[SCAN] cubic Y-Au-Mg compound Y2AuMg in No. 225, under biaxial strain of +2% in the (111) plane: near-Fermi-level density of states (DOS, window half-width ≈ 0.2 eV) = 0.687 states/eV per atom, Fermi-surface average of vF = 4.182 10⁵ m/s
[GGA-PBEsol] cubic Ba-Sr-Ag-Bi compound BaSrAgBi in No. 216: longitudinal sound speed in the polycrystalline material = 2.959 km/s, polycrystalline transverse sound velocity = 1.689 km/s, Debye temperature derived from elastic moduli = 173.8 K
[r²SCAN] monoclinic Ag-Au-In compound Ag2AuIn4 in No. 12: near-Fermi-level density of states (DOS, window half-width ≈ 0.2 eV) = 0.387 states/eV per atom
[TASK] cubic rubidium cobalt hydride (Rb3CoH6) in No. 225, biaxially strained by +2.4% in the (111) plane, cell otherwise fixed: me* = 0.85 m_e